a-GaZnO (Ga:Zn = 1:2), Zn atom (bonded to 4 O; 2.47 Å from the defect) at an O vacancy (charge 0; the missing O was bonded to 1 Ga and 3 Zn; nearest metals Ga at 1.4 Å, Zn at 2.0 Å, Zn at 2.4 Å, Zn at 2.5 Å and Ga at 3.4 Å) by HSE06 on r2SCAN geometries (remark: such values missed their lab check; a learned potential made the glass; includes a lasting rearrangement of the glass) -> ⁶⁷Zn C_Q 28.8 MHz
a-InZnO (In:Zn = 1:5), Zn atom (bonded to 4 O; 2.69 Å from the defect) at an O vacancy (charge 0; the missing O was bonded to 1 In and 3 Zn; nearest metals In at 2.1 Å, Zn at 2.2 Å, Zn at 2.5 Å, Zn at 2.7 Å and Zn at 3.1 Å) by DFT (r2SCAN) (remark: such values missed their lab check; a learned potential made the glass; it may ionize in a larger cell) -> ⁶⁷Zn C_Q -35.1 MHz, EFG asymmetry parameter η 0.76
a-GaZnO (Ga:Zn = 1:5), Zn atom (bonded to 3 O; 2.42 Å from the defect) at interstitial H (charge -1; as a hydroxyl; nearest metals Zn at 2.3 Å, Zn at 2.3 Å, Zn at 2.4 Å, Zn at 2.4 Å and Zn at 2.5 Å) by HSE06 on r2SCAN geometries (remark: such values missed their lab check; a learned potential made the glass; it may ionize in a larger cell; metals trap two of the electrons, and in HSE06 such forms are almost never as stable as charge +1; includes a lasting rearrangement of the glass) -> ⁶⁷Zn C_Q -24.6 MHz
InGaZnO4 (amorphous, quench rate = 3 K/ps), Zn atom (bonded to 4 O; 3.62 Å from the defect) at an O vacancy with one H 2.2 Å away (charge -1; as H on metal; the missing O was bonded to 2 Ga and 1 Zn; the metals nearest to the vacant site are Ga at 1.6 Å, Ga at 1.6 Å, Zn at 2.1 Å, Ga at 3.2 Å and Zn at 3.4 Å) by LAK on r2SCAN geometries (remark: such values missed their lab check; a learned potential made the glass; metals trap two of the electrons, and in HSE06 such forms are almost never as stable as charge +1) -> ⁶⁷Zn C_Q 14.1 MHz
a-InZnO (In:Zn = 1:2), Zn atom (bonded to 4 O; 2.41 Å from the defect) at two interstitial H from a split H2 (charge 0; as one H on metal and a hydroxyl; the metals nearest to either H are Zn at 1.6 Å, Zn at 2.4 Å, Zn at 2.4 Å, Zn at 2.5 Å and In at 2.6 Å) by LAK on r2SCAN geometries (remark: such values missed their lab check; a learned potential made the glass) -> ⁶⁷Zn C_Q 19.9 MHz
a-InZnO (In:Zn = 1:3), Zn atom (bonded to 4 O; 3.82 Å from the defect) at interstitial H (charge +1; as a hydroxyl; nearest metals Zn at 2.3 Å, Zn at 2.5 Å, In at 2.6 Å, In at 2.9 Å and Zn at 2.9 Å) by HSE06 on r2SCAN geometries (remark: such values missed their lab check; a learned potential made the glass; includes a lasting rearrangement of the glass) -> ⁶⁷Zn C_Q 20.3 MHz
In-Ga-Zn oxide (amorphous, 2:1:3 metal atomic ratio), Zn atom (bonded to 4 O; 3.24 Å from the defect) at interstitial H (charge -1; as a hydroxyl; nearest metals Zn at 2.4 Å, Ga at 2.4 Å, Zn at 2.4 Å, Zn at 2.7 Å and Ga at 3.1 Å) by DFT (r2SCAN) (remark: such values missed their lab check; a learned potential made the glass; it may ionize in a larger cell; metals trap two of the electrons, and in HSE06 such forms are almost never as stable as charge +1; the sign means little, as η is near 1) -> ⁶⁷Zn C_Q -16.4 MHz, EFG asymmetry parameter η 0.94
a-GaZnO (Ga:Zn = 2:1), Zn atom (bonded to 3 O and 1 H; to 4 O without the defect; 1.84 Å from the defect) at an O vacancy holding one H (charge +1; as H on metal; the missing O was bonded to 2 Ga and 1 Zn; nearest metals Zn at 1.9 Å, Ga at 2.0 Å, Ga at 2.5 Å, Ga at 3.1 Å and Ga at 3.2 Å) by LAK on r2SCAN geometries (remark: such values missed their lab check; a learned potential made the glass) -> ⁶⁷Zn C_Q 30.0 MHz
a-GaZnO (Ga:Zn = 1:1), Zn atom (bonded to 4 O; 2.68 Å from the defect) at an O vacancy holding one H (charge -1; as H on metal; the missing O was bonded to 1 Ga and 3 Zn; nearest metals Ga at 1.8 Å, Zn at 2.6 Å, Zn at 2.6 Å, Zn at 2.7 Å and Ga at 2.8 Å) by HSE06 on r2SCAN geometries (remark: such values missed their lab check; a learned potential made the glass; metals trap two of the electrons; includes a lasting rearrangement of the glass) -> ⁶⁷Zn C_Q 31.1 MHz
In-Ga-Zn oxide (amorphous, 5:1:6 metal atomic ratio), Zn atom (bonded to 4 O; 3.77 Å from the defect) at an O vacancy holding two H (charge +2; as one H on metal and a hydroxyl; the missing O was bonded to 4 Zn; nearest metals Zn at 1.9 Å, Zn at 1.9 Å, Zn at 2.0 Å, Zn at 2.0 Å and Ga at 3.6 Å) by LAK on r2SCAN geometries (remark: such values missed their lab check; a learned potential made the glass) -> ⁶⁷Zn C_Q 9.5 MHz
In-Ga-Zn oxide (amorphous, 2:1:1 metal atomic ratio), Zn atom (bonded to 4 O at 1.97 to 2.03 Å), pristine structure from quench run 8 by HSE06 on r2SCAN geometries (remark: such values missed their lab check; a learned potential made the glass) -> ⁶⁷Zn C_Q 22.7 MHz
In-Ga-Zn oxide (amorphous, 1:3:6 metal atomic ratio), Zn atom (bonded to 4 O at 1.94 to 2.10 Å), pristine structure from quench run 7 by HSE06 on r2SCAN geometries (remark: such values missed their lab check; a learned potential made the glass) -> ⁶⁷Zn C_Q 25.0 MHz